Computed values

formula; symmetry; system; method; density of states within about 0.2 eV of the Fermi level [states/eV per atom]
Nb₂Ta₄Mo₃; P-3m1; on the lattice of Nb2W4Mo3; r2SCAN+SOC; 0.852